When L12 Co3Ta (space group Pm-3m) is calculated with GGA-PBEsol, the lowest optical phonon at the zone centre (negative if imaginary) is 173.3 cm⁻¹. When Al3P2Sb (space group P-4m2) is calculated with r2SCAN meta-GGA, the lowest optical phonon at the zone centre (negative if imaginary) is 56.80 cm⁻¹.